At the r2SCAN+D3(BJ) level, a sheet of ZrSnS4 (P2/m) (3 layers) shows an electron affinity (EA) of 6.4 eV.
According to HSE06, P substituting for S (site 3 of 5) in a sheet of HfSn2S5Se (10% P) has a calculated energy of the lowest unoccupied state relative to the highest occupied state of 0.000 eV.
At the WC level, chalcopyrite copper gallium telluride(110) (I-42d) (6.4 Å thin film) shows an electron affinity (EA) of 4.6 eV.
At the GGA-PBE level, Al substituting for In in Pt5InP (P4/mmm) (1 in 4) shows an energy of substitution of -1.2 eV.
According to GGA-PBE, the (110) face of zircon (ZrSiO4) (9.4 Å thin film) has an ionization energy of 7.8 eV.
According to GGA-PBEsol, CsPbI2Br (P4/mmm) has an a-axis length of 6.258 Å, a length of lattice vector c of 5.847 Å, a crystallographic density D_x of 4.886 g/cm3, a mean distance to the closest neighbouring atom of 3.277 Å and an avg. distance from I to its 2 NNs of 3.129 Å.
According to GGA-PBE, ZnInAlS4 (R3m) has a heat of formation of -0.7 eV/atom.
At the SevenNet-0 (machine-learned potential) level, Vac_O^{0} (site 5 of 10) in Mg2AlInP2O10 (P21) (32 atoms per supercell, pure elements as reference) shows a formation enthalpy of 5.4 eV.
According to PET-OMat-S (machine-learned potential), a neutral N vacancy (site 3 of 4) in In2GaAlN4 (Pm) (32-atom cell, from the pure elements) has a formation enthalpy of 2.0 eV.
At the PET-OMAD-S (machine-learned potential) level, AgMg2 intermetallic (P63/mmc) shows a bulk elastic modulus of 42 GPa.
According to PET-OMat-S (machine-learned potential), As_Si (next to 2 Co, 2 Ni and 6 Si) in cobalt nickel silicide (CoNi3Si8) (Cmmm) (1/16 substitution) has an energy of substitution of 0.9 eV.
At the GGA-PBE level, AlIn5P2As3Sb (P1) shows a polycrystalline P-wave velocity of 4.215 km s⁻¹, an isotropic aggregate V_S of 2.337 km s⁻¹ and a Debye temperature from elastic constants of 254.0 K.
At the GGA-PBE level, PdTeSe(11-20) (P3m1) (3.9 Å thin film) shows a mean distance to the closest neighbouring atom of 2.537 Å, a separation of the film's two opposite outermost atomic planes of 2.707 Å and a minimum atomic pair distance r_min of 2.529 Å.
According to HSE06@PBE, Cl_S (6-fold site) in CsSbS2 (P21/c) (dopant: Cl, 12.5%) (remark: doubtful) has a calculated maximum gap around the Fermi energy of 1.200 eV.
At the GGA-PBE level, the (11-20) face of gold indium telluride (AuInTe2) (P3m1) (4.6 Å thin film) shows an electron affinity (EA) of 3.8 eV.
According to r²SCAN, Hf_Y in B1 yttrium mononitride (1/16 substitution) (remark: doubtful) has an energy of substitution of -0.3 eV.